DFT results

HSE06//r2SCAN+rVV10 run on Si(100)(2×1)-H (one H atop each dimer atom) with 5.1 I per nm² substituted for H, removal of one surface atom as SiI2(g), 1.18 nm^2 surface supercell (remark: not checked against measurements; an upper bound) finished: ΔE_removal at the most favorable site found, with any ligands drawn from the surface = 5.21 eV